We ran ωB97X-D3(BJ) on the gas-phase silylation Ru(EtCp)(dmpd) + SiH4 → Ru(SiH3)(dmpd) + EtCpH (EtCpH: 1-ethylcyclopentadiene, dmpd: 2,4-dimethylpentadienyl) and found that its length of the newly formed Ru–Si bond in the first product is 2.38 Å, its Mayer's bond order for the new ruthenium-silicon bond in the first-listed product is 0.92, its Hirshfeld partial charge on the Ru atom of the first product is 0.33 e, its H-C bond length in the second product (bond formed by the reaction) is 1.11 Å and its Mayer bond index for the H-C bond formed in the second product is 0.92.